| compound | space group | case | theory | remark | formation energy [eV/atom] | expt. |
|---|---|---|---|---|---|---|
| barium silver zinc antimonide (BaAg$_{2}$ZnSb) | Imm2 | - | r2SCAN+SOC | - | -0.4 | - |
| silver cadmium aluminum telluride (AgCd$_{2}$AlTe$_{4}$) | I-42m | - | PBEsol | - | -0.3 | - |
| Co3 Ge2 Se2 | R-3m | - | PBEsol | - | -0.2 | - |
| cubic Heusler Mn$_{3}$Ga | - | - | MACE-MPA-0 (machine-learned potential) | not the ground state | 0.0 | - |
| N1 Si1 Y3 | Pm-3m | - | PBEsol | - | -1.1 | - |
| Ge1 In1 Te3 | P-31m | - | r2SCAN+rVV10 | - | -0.3 | - |
| Pd8CuAg | P4/m | - | MACE-MPA-0 (machine-learned potential) | - | 0.0 | - |
| Al1 As1 In1 P1 | Pmn2$_{1}$ | - | r2SCAN | - | -0.5 | - |
| Ag2 Fe1 Ge1 Se4 | Pmn2$_{1}$ | - | optB88-vdW | not the ground state; doubtful: it includes the strain energy of another functional's geometry | -0.1 | Ag2 Fe1 Ge1 Se4 (phase not stated): formation enthalpy = -221.1 kJ/mol (298 K, second of two phase regions, EMF of galvanic cells) |
| Fe-Co-Ni compound Fe$_{6}$CoNi | P-6m2 | - | MACE-MPA-0 (machine-learned potential) | - | 0.1 | - |
| Hf1 S3 Se5 Zr3 | Cm | - | rev-vdW-DF2 | - | -1.5 | - |
| Ag-Pd-Zn compound AgPd$_{2}$Zn | Fm-3m | initially in the Fm-3m phase | HSE06 | - | -0.4 | - |
| lanthanum ruthenium carbide (LaRuC$_{2}$) | Cmcm | - | BEEF-vdW | - | -0.3 | - |
| zirconium aluminum tin carbide (Zr$_{6}$AlSnC$_{2}$) | Fm-3m | - | SOGGA | - | -0.6 | - |
| B2 O6 Pt1 Sr1 | R-3 | - | SevenNet-0 (machine-learned potential) | - | -2.1 | - |
| Pb5 Se4 Te1 | I4/mmm | - | PET-OMat-S (machine-learned potential) | - | -0.5 | - |
| Pt-Ga compound Pt$_{3}$Ga$_{2}$ | P-3m1 | - | RPA@r2SCAN | - | -0.4 | - |
| P1 Sb2 Sr3 | P-62m | - | r2SCAN | - | -1.2 | - |
| Hg5 S2 Te4 Zn1 | P3m1 | - | SOGGA | - | -0.2 | - |
| yttrium tin nitride (Y$_{4}$SnN$_{5}$) | I4/m | - | r2SCAN | - | -1.5 | - |
| Bi4SeS2 | R-3m | - | r2SCAN+rVV10 | - | -0.3 | - |
| Al4 N3 P1 | Cm | - | WC | doubtful: it includes the strain energy of another functional's geometry | -1.0 | - |
| magnesium niobium sulfide (MgNb$_{2}$S$_{4}$) | Pnnm | - | HSE06 | - | -1.4 | - |
| Ba2Au5Sb2P | P-4m2 | - | MACE-MPA-0 (machine-learned potential) | - | -0.5 | - |
| Cu2HgGeS2Se2 | Fmm2 | - | SevenNet-0 (machine-learned potential) | - | -0.3 | - |
| niobium hafnium platinum sulfide (NbHfPt$_{2}$S$_{8}$) | C2/m | - | rev-vdW-DF2 | doubtful: it includes the strain energy of another functional's geometry | -1.0 | - |
| lithium aluminum niobium oxide (LiAl$_{2}$NbO$_{6}$) | R3 | - | RPA@r2SCAN | doubtful: it includes the strain energy of another functional's geometry | -3.0 | - |
| tungsten iron boride (W$_{2}$FeB$_{2}$) | P4/mbm | - | LDA | doubtful: it includes the strain energy of another functional's geometry | -0.4 | - |
| LiZrCoSi | F-43m | - | HSE06 | - | -0.5 | - |
| hafnium titanium vanadium oxide (HfTi$_{2}$VO$_{8}$) | C222 | - | SCAN | doubtful: it includes the strain energy of another functional's geometry | -3.3 | - |
| lithium tantalum fluoride (LiTaF$_{6}$) | P4$_{2}$/mcm | - | SG4 | - | -3.1 | - |
| Al3Y3AgCuIn | P-6 | - | r2SCAN | - | -0.5 | - |